Ni2Al3 [P-3m1], free-standing 0.59 nm diameter [0001] nanowire, 10 atoms per repeat, as Al6Ni4 / RPBE on rescaled r2SCAN geometries / density of states at the Fermi level (broadened, with the Fermi level inside its gap) 0.209 states/(eV atom)
NiAl [Pm-3m], randomly placed Cl atoms on Ni sites, 11.8 per 100 lattice sites, or 24% of the Ni sites / r2SCAN on PBEsol geometries (remark: the lattice partly rebuilt itself on relaxing; a cell changed shape, which a film might not allow) / density of states at the Fermi level 0.30 states/(eV atom)
orthorhombic RhSi [Pnma], chlorine atoms randomly occupying silicon lattice sites, 12% of Si sites, equivalent to 6.0 per 100 total lattice sites / LDA on PBEsol geometries (remark: a cell changed shape, which a film might not allow) / density of states at the Fermi level 0.32 states/(eV atom)
cubic RuAl [Pm-3m], germanium atoms randomly occupying aluminum lattice sites, 50% of Al sites, equivalent to 25.0 per 100 total lattice sites / DFT (PBEsol) / density of states at the Fermi level 0.53 states/(eV atom)